DFT results

At the PET-OMAD-S (machine-learned potential) level, antiperovskite NSbSr3 [Pm-3m, no. 221] shows an isotropic Poisson ratio (VRH) of 0.162, a polycrystalline longitudinal sound velocity of 4.716 km/s, a vt (polycrystal) of 2.996 km/s and a Debye characteristic temperature from elastic data of 326.9 K.
According to DFT-PBEsol, Fe2InV [Fm-3m, no. 225] has an isotropic Poisson ratio (VRH) of 0.319, a polycrystalline longitudinal sound velocity of 6.085 km/s, a vt (polycrystal) of 3.139 km/s and a Debye characteristic temperature from elastic data of 448.0 K.